[PBEsol] Si: the Si(001) surface with 3 Si added, structure 405b2b: energy from the start = -0.88 eV
[PBEsol] HfO2: polar orthorhombic HfO2 with 2 O, 1 Zr and 2 H added, and 1 Hf removed, in charge state +2, structure fbf60f: energy from the start = -0.93 eV